Simulation summary

NiFe4 (#12) by DFT-PBEsol → net magnetization 2.1 μB per atom; vs experiment: Fe0.8Ni0.2 (alloy): saturation moment per atom 2.22 μB
CrSmGe3 (#194) by WC → net magnetization 1.4 μB per atom
Ni4Ca3As4 (#217) by DFT-PBE → net magnetization 0.0 μB per atom
CrSSe (P3m1) by DFT-PBEsol → net magnetization 0.7 μB per atom
PbAl2Mn2Si (#99) by MS2 → net magnetization 0.6 μB per atom
MnRbAsO4 (#62) by PBE+U → net magnetization 0.0 μB per atom
W2Ni (#225), same cell size and shape as NiCu2 by DFT (r2SCAN) → net magnetization 0.0 μB per atom
Cr4Mn7MgO16 (#5) by DFT (r2SCAN) → net magnetization 0.2 μB per atom
Li3Fe3Se4 (#8) by DFT-PBEsol (remark: not the ground state) → net magnetization 1.1 μB per atom
V3GeSe8, ultrathin sheet, both in-plane lattice constants changed by +4.8% by DFT (LDA) → net magnetization 0.0 μB per atom
Fe2AsBr (#187), under 5 GPa pressure by DFT-PBEsol → net magnetization 0.9 μB per atom
ReWSe4 (#187) by DFT (r2SCAN) → net magnetization 0.2 μB per atom